{"formula": "Ta3N5 (amorphous)", "case": "one He atom, most stable site in a single supercell, center 2.37 Å from the nearest unperturbed host atom, shortest guest–host distance d(He–N) = 2.45 Å, static", "xc": "r2SCAN+rVV10", "remark": "a learned potential made the glass", "QTAIM charge of He [e]": -0.03, "maximum atomic displacement of the glass [Å]": 0.09, "strain energy stored in the glass [eV]": 0.02}
{"formula": "CoAl", "sg": "Pm-3m", "case": "He trapped at a vacancy of Al, He next to 8 Co and 6 Al", "xc": "DFT-r2SCAN", "remark": "run without spin, though r2SCAN would give the crystal moments", "net Bader charge of helium [e]": -0.11, "V_Bader(He) [Å³]": 4.8}